crystal, case, functional, remark, result
O vacancy near the interface of orthorhombic HfO2(100) on amorphous SiO2, "5.7 Å into the orthorhombic HfO2 from interface 2, at a site bonded to 3 Hf", TASK, one site in one model; the same calculation in HSE06 missed its lab check, ε(+1/0) above the valence band of orthorhombic-phase HfO2 3.70 eV; ε(0/-2) above the valence band of orthorhombic-phase HfO2 4.89 eV
"H interstitial (H_i) near the interface, o-HfO2(100) on a-Al2O3", "0.2 Å into the amorphous Al2O3 from interface 1, bonded to 1 O at charge +1, bonded to 2 Al at charge -1", r²SCAN, one site in one model; its depth differs with its charge; the same calculation in HSE06 missed its lab check, ε(+1/-1) above the valence band of orthorhombic-phase HfO2 3.16 eV